monoclinic Ca4H6BrCl (C2/m) by sX-LDA (remark: doubtful: it includes the strain energy of another functional's geometry) → energy of mixing from Ca2H3Br and Ca2H3Cl in the P-3m1 structure 2.988 meV/atom